Simulation summary

DFT-r2SCAN run on beta-MoMgO4, (001) surface plane, 2 O termination above Mg (out of MgO) and 2 O, from the bulk band edges finished: electron affinity = 3.80 eV
DFT-r2SCAN run on YbLiO2 (I41/amd), (103) surface plane, Li termination above O and O finished: outer atoms move out from slab middle (Li) = -0.48 Å
DFT-r2SCAN run on zinc-blende GaAs, Ni diffusing interstitially, neutral finished: migration barrier (in all three dimensions) = 0.46 eV
DFT-r2SCAN run on GaGeO3 (P-31m), (10-11) surface plane, O termination above Ga finished: surface energy = 1.66 J/m²
r²SCAN with HSE06 band edges run on SnZnF6 (R-3), vacant Zn site finished: zero phonon line (electron capture at charge -1) = 3.38 eV, relaxation energy (electron capture at charge -1) = 2.02 eV, mean phonon energy (electron capture at charge -1) = 42 meV, lower bound on the Huang Rhys factor (electron capture at charge -1) = 47.7, classical barrier to nonradiative capture (electron capture at charge -1) = 0.23 eV, emission peak if radiative (electron capture at charge -1) = 1.36 eV
r²SCAN+rVV10 run on ordered MgTe0.75Se0.25 (P-4m2), (100) surface plane, Mg2TeSe termination above Mg2Te2, from the bulk band edges finished: electron affinity = 3.23 eV
RPA+ on r²SCAN's orbitals run on ZnS, Al migration by the interstitial mechanism, zinc-blende, charge +1 (remark: this method missed its lab check) finished: migration barrier (in all three dimensions) = 0.91 eV
r²SCAN with HSE06 band edges run on rutile HfO2, interstitial H, at the defect's most favorable μ limit finished: formation energy with Fermi level in mid gap = 1.00 eV
r²SCAN+rVV10 with HSE06 band edges run on GeS2 (P42/nmc), N on S's site finished: transition level above valence band (0/-1) = 0.97 eV, transition level below conduction band (0/-1) = 1.29 eV
DFT-r2SCAN run on GaAg2BSe4 (I-4), (102) surface plane, Se termination above Ag2GaBSe, from the bulk band edges finished: electron affinity = 4.31 eV
r²SCAN with HSE06 band edges run on ZnYAsO (P4/nmm), Nd at the Y position, at the defect's most favorable μ limit finished: formation energy with Fermi level at valence band top (charge 0) = 0.03 eV
r²SCAN with HSE06 band edges run on BaSiP2O8 (C2/m), As at the Si position finished: transition level above valence band (+1/0) = 3.57 eV, transition level below conduction band (+1/0) = 3.83 eV, transition level above valence band (0/-1) = 3.73 eV, transition level below conduction band (0/-1) = 3.66 eV, transition level above valence band (-1/-2) = 6.07 eV, transition level below conduction band (-1/-2) = 1.32 eV
r²SCAN+rVV10 run on UHSe2 (R3m) finished: exfoliation energy = 20.2 meV/Å², exfoliation energy = 63 meV/atom, layer ionisation energy = 5.96 eV
r²SCAN+rVV10 run on Ta6TeSe2 (C2/m) finished: layer spacing in the crystal = 10.48 Å, shortest contact between layers = 3.69 Å
DFT-r2SCAN run on β-Ga2O3, Li at the Ga position neighboring Li at the Ga position (remark: Li_Ga–Li_Ga(-4) may not be converged) finished: transition level above valence band (-3/-4) = 2.09 eV
DFT-r2SCAN run on half-Heusler SnCuMg, (110) surface plane, SnCuMg termination above SnCuMg finished: surface energy = 1.00 J/m²